{"formula": "pristine wurtzite ZnO(10-10)", "case": "surface Zn atom (bonded to 3 O, and to Br of the adsorbate; level with the adsorbate-free surface's top heavy atom; Zn-O 1.89 to 1.99 Å, Zn-adsorbate Br 2.59 Å) beside reacted HBr (split into Br (on Zn) and H (on O)), 0.75 nm⁻² coverage", "xc": "HSE06 ΔSCF on r²SCAN+rVV10 geometries", "remark": "its lab check passed, but had no case like this; other products may be lower", "Zn 2p3/2 core-level shift with respect to the substrate line [eV]": 0.34}